compound; space group; case; method; remark; result
gas-phase dissociative ionization e⁻ + Te(iPr)F → TeF⁺ + iPr + 2 e⁻; -; -; r2SCAN-D4//ωB97X-D3(BJ); not checked against measurements; 0 K thermochemical limit for the reaction 11.06 eV
bare Cu(111); -; N atom (bonded to 2 H and C, and to Cu of the surface) of intact adsorbed BuNH2, coverage 1.14 per nm²; PBEsol ΔSCF on r2SCAN+rVV10 geometries; not checked against measurements; core-level N 1s binding-energy shift (relative to N bonded to 2 H and C in gaseous BuNH2, after adding the adsorbate-free surface's work function) -0.13 eV
H-covered 4H-SiC(0001); -; band of the bend of SiH bonded to three C (2 modes per cell) at the reacting site before the step SiH3(g) + H* → SiH4(g) (at a surface Si atom), 1.0 nm² cell; rev-vdW-DF2; "not checked against measurements; less sure, as it couples to atoms that were held"; surface-normal component of the infrared intensity per cell 0.0 km/mol
rutile cell of 8 TiO2 formula units with substitution of 1 Dy for Ti and 1 F for O; -; lowest-energy configuration found, relaxed at zero stress, space group Cm, ideal rutile axes a ≤ b, single domain, clamped, 0 K; PBEsol; "the same calculation in r2SCAN+rVV10 missed its lab check; undoped rutile TiO2 comes out much too soft"; "avg. static dielectric constant κ 61.2; a-axis static dielectric constant 61.4; static κ along the b axis 61.4; static permittivity parallel to the c axis 60.8"
TiAl3; I4/mmm, tetragonal; point defect Mo(Ti); RPBE on r2SCAN geometries; not checked against measurements; dissolution energy of Mo with elemental bulk Mo and Ti as reference states 0.17 eV
Y,Gd-codoped m-HfO2 (P21/c), 6.25% Y and 6.25% Gd per cation site, compensating V_O on 3.12% of O sites; -; 0 GPa, Hf28Y2Gd2O62 quasirandom supercell, single configuration; PBEsol; -; "direction-averaged clamped-strain static permittivity 18.1; minimum principal value of the static relative permittivity tensor at fixed strain 15.7; intermediate principal static dielectric constant at constant strain 18.5; highest principal static k value at fixed strain 20.2"
gas-phase CF3⁺ formation via e⁻ + Te(CF3)Cl → TeCl + CF3⁺ + 2e⁻; -; -; r2SCAN-D4//ωB97X-D3(BJ); not checked against measurements; 0 K thermochemical limit for the reaction 11.05 eV
antiparallel bilayer PtSe2 with AbC AcB stacking; -; biaxial strain ε = +4%, site order: bottom to top, uppercase = anion; rev-vdW-DF2 with spin-orbit coupling; not checked against measurements; computed bandgap 0.28 eV
(101) face of alpha-cristobalite SiO2 carrying 4.9 hydroxyls per square nanometre as single silanols; -; "O atom (bonded to C and Nb; one of 5 alike) of intact adsorbed Nb(OEt)5, 0.61 nm⁻² coverage"; PBEsol ΔSCF on r2SCAN+rVV10 geometries; not checked against measurements; core-level O 1s binding-energy shift (relative to O bonded to C and Nb in gaseous Nb(OEt)5) -0.37 eV
gaseous SnH2(SiH3); -; name: dihydrido(silyl)tin; B2GP-PLYP-D3(BJ)//ωB97X-D3(BJ); not checked against measurements; "IP_vert 7.88 eV; adiabatic ionization energy (AIE) 7.12 eV; VEA 1.40 eV; adiabatic electron affinity 2.09 eV; anion VDE 2.67 eV"
V_Ge center in the near-interface region of SiO2-on-Si0.75Ge0.25(001) with Si0.75Ge0.25 strained in plane to Si; -; 2.1 Å into the Si0.75Ge0.25 from interface 1, at a site bonded to 1 Ge + 3 Si, Fermi level at the VBM of Si0.75Ge0.25, against Ge; HSE06; "one site in one model; not converged with the cell's size; not checked against measurements"; formation energy (q = +2) 2.48 eV
hafnium-doped rocksalt GaN, dopant site fraction 12.5%, compensating cation-vacancy site fraction 4.17%; -; 0 GPa, Ga40Hf6N48 quasirandom supercell, single configuration; LDA; the same calculation in r2SCAN+rVV10 missed its lab check; energy difference from the wurtzite phase, E − E_wurtzite 556.1 meV per formula unit
LiTaO3; R3c, rhombohedral; LiNbO3 prototype, [10-11] tensile loading, all other stresses zero; r2SCAN; past the first instability in r2SCAN; "lateral strain normal to both the tensile axis and [-12-10] at 15% elongation -0.6 %; lateral strain normal to both the tensile axis and [-12-10] at 17.5% elongation -0.9 %; lateral strain normal to both the tensile axis and [-12-10] at 18.9% elongation -1.1 %; lateral strain normal to both the tensile axis and [-12-10] at 20% elongation -1.4 %; lateral strain normal to both the tensile axis and [-12-10] at 21.2% elongation -1.7 %; lateral strain normal to both the tensile axis and [-12-10] at 22.5% elongation -2.1 %"
gaseous SO(OH)⁺; -; singlet, cation of: hydroxooxosulfur; ωB97X-D3(BJ); -; "harmonic vibrational wavenumber (mode 1 of 6, in increasing order) 457 1/cm; harmonic vibrational wavenumber (mode 2 of 6, in increasing order) 610 1/cm; harmonic vibrational wavenumber (mode 3 of 6, in increasing order) 937 1/cm; harmonic vibrational wavenumber (mode 4 of 6, in increasing order) 1081 1/cm; harmonic vibrational wavenumber (mode 5 of 6, in increasing order) 1445 1/cm; harmonic vibrational wavenumber (mode 6 of 6, in increasing order) 3582 1/cm"
baddeleyite-type HfO2; -; point defect Cd(Hf), total magnetic moment 1 μB for q = -1 and 0 μB for q = -2; r2SCAN; "one charge is never the lowest (negative U); from an extrapolated curve; such values missed their lab check"; "reorganisation energy λ for q = -1, starting at the q = -2 equilibrium geometry 0.63 eV; S_HR in charge state -1, from the geometry of charge state -2 19"
gas-phase reaction WCl5(NMe2) → WCl5 + NMe2; -; -; ωB97M(2)//PBE0-D3(BJ); "not checked against measurements; spin-orbit coupling is treated only roughly"; DH_298 (bond dissociation enthalpy) 222.5 kJ/mol